DFT results

At the HISS+SOC level, the (1 1 0) surface plane of In3Pt2Y2 (C2/m) (11.9 Å thick film) shows a work function of 3.49 eV.

According to BEEF-vdW, a substitutional Ag impurity at the Zn site in ordered Hg0.5Zn0.5Se (I-42d) (1 in every 8 substituted) (remark: doubtful: it includes the strain energy of another functional's geometry) has a substitution energy of 1.79 eV.

At the r²SCAN+rVV10 level, the (1 1 0) surface plane of Ni2PdPtFe2 (P4/mmm) (3.7 Å thick film) shows a work function of 4.91 eV.

At the rVV10 level, neutral S on the Te site in ordered MoS0.5SeTe0.5 (R3m) (relative to the pure elements, supercell of 24 atoms) shows a formation energy of -1.45 eV.

At the HSE level, the (10-11) surface plane of Ni9W4 (R-3m) (7.9 Å thick film) shows a calculated band gap of 0.00 eV.

At the HSE06+D3(BJ) level, SbSeCl (P2_1/m) shows a calculated widest gap near the Fermi level of 1.397 eV and a calculated gap between filled and empty levels of 1.397 eV.

According to HSE, a substitutional Fe impurity at the Co site (site 2 of 3) in Co5La2B4 (Fmmm) (1 in every 15 substituted) has a density of states within about 0.4 eV of the Fermi level of 0.190 states/eV per atom.

According to HISS, the (010) surface of RhNbO4 (P2/c) (11.4 Å film) has a calculated band gap of 3.25 eV.

At the r²SCAN+rVV10 level, a substitutional Cl impurity at the S site in Al2SSe2 (I4_1md) (1 in every 6 substituted) (remark: doubtful) shows a net spin moment of the cell of 0.333 μB and a largest spin moment on one atom of 0.052 μB.

According to HSE, Pt substituting for Ge in MgGeP2 (I-42d) (1 in 8) has a calculated widest gap near the Fermi level of 0.857 eV and a calculated gap between filled and empty levels of 0.000 eV. Measurements on undoped MgGeP2 (sphalerite, F-43m) find a band gap of 2.0 eV.

At the r²SCAN+rVV10 level, ZnPd2CoSc4 (R-3m) shows a density of states within about 0.4 eV of the Fermi level of 0.597 states/eV per atom.

At the r²SCAN+D3(BJ) level, ZnLiRbO2 (I-4m2) shows a formation energy of -1.73 eV per atom.

According to r²SCAN, a neutral Hg-on-Zn antisite (site 4 of 7) in HgZn7S8 (P3m1) (48-atom cell, from the pure elements) has a formation energy of 1.71 eV.

According to TASK, a neutral Ir vacancy (14-fold site) in Mg2Ta2Ir3 (R-3m) (28-atom cell) has a density of states within about 0.4 eV of the Fermi level of 0.399 states/eV per atom.

At the HSE level, the (1 0 0) surface plane of orthorhombic chromium monoboride (8.7 Å thick film) shows a calculated band gap of 0.00 eV. When bulk CrB (orthorhombic, Bf type, Cmcm) is measured, the band gap is 0 eV (metallic, no gap).

According to r²SCAN, the (0001) surface of SrHg3 (P63/mmc) (7.6 Å film) has a work function of 3.50 eV.

At the PET-OMat-S (machine-learned potential) level, the (0 1 0) surface plane of GaPdCaSr (Amm2) (10.9 Å thick film) shows a surface energy of 0.59 J/m².

According to HSE, a substitutional Zr impurity at the Ti site in TaTiN (P3m1) (16.7% Zr substitution) has a density of states within about 0.4 eV of the Fermi level of 0.242 states/eV per atom.

According to LDA, the (10-10) surface plane of trinickel aluminide (P6_3/mmc) (8.7 Å thick film) (remark: doubtful) has a work function of 4.83 eV.

According to r²SCAN, Mn substituting for Co in BaCo2F6 (P-31m) (1 in 6) has a lattice constant a of 5.425 Å, a lattice constant c of 5.562 Å, a mean distance from the doped site to its 6 nearest neighbours of 2.116 Å and a change in volume per atom of 0.789 %.

At the r²SCAN+rVV10 level, a substitutional Ti impurity at the In site (site 1 of 4) in Al3In4PAs6 (R3m) (1 in every 12 substituted) shows a substitution energy of 0.09 eV.

At the GGA-PBEsol level, the (10-11) surface plane of Ir3Hf2Y2 (R-3m) (11.7 Å thick film) shows a surface energy of 1.97 J/m².

At the GGA-PBEsol level, the (0 1 0) surface plane of MnSbSe2Br (Pnma) (7.9 Å thick film) (remark: not the ground state) shows a net magnetic moment of 1.00 μB per atom.

According to MS1, neutral O in an interstitial position in ordered Mg0.25Cd0.25Hg0.5Se (P3m1) (32 atoms/cell) has a calculated widest gap near the Fermi level of 0.213 eV and a calculated gap between filled and empty levels of 0.213 eV.